Computed values

r²SCAN+rVV10 run on C34H32Cl4CuN6O2 (space group P-1) finished: quadrupole coupling size (O) = 11.8 MHz, highest NQR line (O) = 3.18 MHz
DFT (r2SCAN) run on Zr₆CoZn₂ (space group P6̄2m) finished: quadrupole coupling size (Zn) = 19.1 MHz, highest NQR line (Zn) = 5.72 MHz
r²SCAN+rVV10 run on RbCeGeS₄ (space group P2₁/m) finished: quadrupole coupling size (Ge) = 12.2 MHz, highest NQR line (Ge) = 2.02 MHz
r²SCAN+rVV10 run on BaGdAuSe₂S (space group Cmcm) finished: quadrupole coupling size (S) = 11.1 MHz, highest NQR line (S) = 6.23 MHz
r²SCAN+rVV10 run on BaAsS₃ (space group Pna2₁) finished: quadrupole coupling size (As) = 59.3 MHz, highest NQR line (As) = 32.5 MHz
DFT (r2SCAN) run on MnTh₂N₄ (space group I4/mmm) finished: quadrupole coupling size (Th) = 1860 MHz, highest NQR line (Th) = 558 MHz
DFT (r2SCAN) run on Zr₂CoRu (space group P4/mmm) finished: quadrupole coupling size (Co) = 3.86 MHz, highest NQR line (Co) = 0.827 MHz, field gradient Vzz (Ru) = -0.38 ×10²¹ V/m², field gradient's asymmetry (Ru) = 0.00, quadrupole coupling size (Ru) = 4.18 MHz, highest NQR line (Ru) = 1.25 MHz
DFT (r2SCAN) run on Ti₈In₂Sb (space group C2/m) finished: quadrupole coupling size (Sb) = 57.7 MHz, highest NQR line (Sb) = 16.0 MHz